{"formula": "rutile (titanium dioxide)", "case": "Cu-for-Ti substitution (Cu_Ti), net spin 3 μB at charge 0 and 2 μB at charge -1", "xc": "DD-r2SCAN", "remark": "the same atoms are lower as another defect; depends on the cell's size; such values missed their lab check", "E_em for electron capture at q = 0 (vertical, if radiative) [eV]": 1.82}
{"formula": "hexagonal gallium nitride", "case": "Sc–N complex (Sc_Ga–N_i), net spin 1 μB at charge +2 and 2 μB at charge +1", "xc": "HSE06", "remark": "such energies were too low in their lab check", "E_em for electron capture at q = +2 (vertical, if radiative) [eV]": 1.09, "vertical photoionization energy for hole emission from charge state +2 [eV]": 2.12}